crystal	space group	functional	result	lab value
cubic ordered CaSe₀.₂₅S₀.₇₅	I4̄3m	r2SCAN+rVV10	ΔE_f -2.44 eV/atom	-
trirutile WCr₂O₆	-	HSE06 hybrid DFT	theoretical smallest valence-to-conduction band separation at the same k-point 3.15 eV; D_calc 6.87 g/cm³	density 6680 kg/m³
tetragonal intermetallic FeBe	P4/mmm	r2SCAN meta-GGA	site magnetic moment (max.) 2.38 μ_B; magnitude of the spin polarization at the Fermi level 48 %	-
monoclinic Sr₃Ga₂P₄ (strontium gallium phosphide)	C2/c	r2SCAN meta-GGA	mean atomic volume 25.0 A^3/atom	-
tetragonal KYBe₂F₈ (potassium yttrium beryllium fluoride)	I4̄m2	HSE06 hybrid DFT	ΔE_f -3.62 eV/atom	-
orthorhombic AlPO₄	C222	r2SCAN meta-GGA	static k value 2.7	AlPO4 (phase not stated): static permittivity 3 (microwave dielectric ceramic)
tetragonal Be₄AlS₅ (beryllium aluminum sulfide)	I4̄	r2SCAN meta-GGA	D_calc 2.44 g/cm³; energy above the lowest-energy combination of other phases 185 meV per atom; atomization energy per atom 4.36 eV/atom; DOS at E_F 0.17 per eV per atom	-
trigonal MnTcBr₆ (manganese technetium bromide)	P3̄1m	r2SCAN+U	theoretical smallest valence-to-conduction band separation at the same k-point 1.52 eV	-